DFT results

According to DFT-r2SCAN, Cr (Im-3m, #229) has a shear modulus of 122 GPa and a Young's modulus of 266 GPa. As measured, it has a shear modulus of 115 GPa (293 K, isotropic aggregate) and a Young's modulus of 289 GPa (293 K).
At the DFT-r2SCAN level, NiRh2Te2 (Ibam, #72) shows a shear modulus of 57 GPa and a Young's modulus of 151 GPa.
At the r2SCAN+U level, NiGa7Mo8O32 (Fmm2) shows a shear modulus of 98 GPa and a Young's modulus of 256 GPa.
At the DFT-r2SCAN level, PdGeS (Pca21, #29) shows a shear modulus of 63 GPa and a Young's modulus of 161 GPa.